| formula | system | theory | remark | quadrupole coupling C_Q of ¹⁷O [MHz] | field-gradient asymmetry η |
|---|---|---|---|---|---|
| reduced-density amorphous InGaZnO₄ (ρ = 4.75 g cm⁻³) | O atom (bonded to 1 Ga and 2 Zn at 1.83 to 1.97 Å), defect-free, quenched sample 3 | r2SCAN | such values missed their lab check; a learned potential made the glass | 5.29 | 0.25 |